{"compound": "WF₆ + CH₃CH₂OH → W(CH₃CH₂O)F₅ + HF (gas-phase protonolysis)", "method": "r²SCAN-D4//ωB97X-D3(BJ)", "remark": "the same calculation in ωB97M-V missed its lab check on transition metals' reaction enthalpies", "H(products) − H(reactants) at 298 K [kJ mol⁻¹]": -17.5}
{"compound": "gas-phase reaction SiH(CH₃)₂(N(CH₃)₂) + H₂ → SiH₂(CH₃)(N(CH₃)₂) + CH₄", "method": "PBE0-D3(BJ)//ωB97X-D3(BJ)", "H(products) − H(reactants) at 298 K [kJ mol⁻¹]": -10.9}
{"compound": "gas-phase ligand exchange Hf(N(CH3)2)3Cp + BH3 → HfH(N(CH3)2)2Cp + BH2N(CH3)2", "method": "r²SCAN-D4//ωB97X-D3(BJ)", "remark": "not checked against measurements", "H(products) − H(reactants) at 298 K [kJ mol⁻¹]": -82.4}
{"compound": "the gas-phase ligand exchange SiBr4 + AlI3 → SiBr3I + AlBrI2", "method": "PW6B95-D3(BJ)//ωB97X-D3(BJ)", "remark": "not checked against measurements", "H(products) − H(reactants) at 298 K [kJ mol⁻¹]": 1.3}
{"compound": "the gas-phase ligand exchange GeH4 + BCl3 → GeH3Cl + BHCl2", "method": "PBE0-D3(BJ)//ωB97X-D3(BJ)", "remark": "not checked against measurements", "H(products) − H(reactants) at 298 K [kJ mol⁻¹]": 9.6}
{"compound": "gas-phase silylation Mo(CH2CHCH2)Cp(CO)2 + Si2Cl6 → Mo(SiCl3)Cp(CO)2 + SiCl3CH2CHCH2", "method": "ωB97M-V//ωB97X-D3(BJ)", "remark": "not checked against measurements; an atom bridges the metal and another atom in the product", "H(products) − H(reactants) at 298 K [kJ mol⁻¹]": -2.4, "free enthalpy of reaction Δ_rG at 100 °C and 1 bar [kJ mol⁻¹]": -15.0, "free enthalpy of reaction Δ_rG at 200 °C and 1 bar [kJ mol⁻¹]": -18.3, "free enthalpy of reaction Δ_rG at 300 °C and 1 bar [kJ mol⁻¹]": -21.6, "free enthalpy of reaction Δ_rG at 400 °C and 1 bar [kJ mol⁻¹]": -24.8}
{"compound": "ligand redistribution Ta(CH₃)₃Cl₂(g) + Zn(C₂H₅)₂(g) → Ta(C₂H₅)(CH₃)₃Cl(g) + Zn(C₂H₅)Cl(g)", "method": "PBE0-D3(BJ)//ωB97X-D3(BJ)", "remark": "not checked against measurements", "H(products) − H(reactants) at 298 K [kJ mol⁻¹]": 26.4}
{"compound": "HfH₂(CH₃O)₂ + H₂ → HfH₃(CH₃O) + CH₃OH (gas-phase protonolysis)", "method": "PW6B95-D3(BJ)//ωB97X-D3(BJ)", "remark": "the same calculation in ωB97M-V missed its lab check on transition metals' reaction enthalpies", "H(products) − H(reactants) at 298 K [kJ mol⁻¹]": 199.0}